Simulation summary

[AMSET without the carriers' screening of phonons (r2SCAN's bands fitted to HSE06's, with spin-orbit coupling)] GaBeCuSe₃ [I4̄2d], temperature: 600, bands: hse06, carriers: electrons, doping: 19: Seebeck coefficient with 10¹⁹ electrons per cm³ at 600 K by AMSET = -186 μV/K, peak power factor with electrons at 600 K by AMSET = 5.5 μW/(cm K²), peak power factor with electrons at 600 K by AMSET along the best axis = 6.5 μW/(cm K²), ratio of the best axis's peak power factor with electrons at 600 K by AMSET to the worst axis's at that doping = 1.9, peak figure of merit with electrons at 600 K for an assumed lattice = 0.28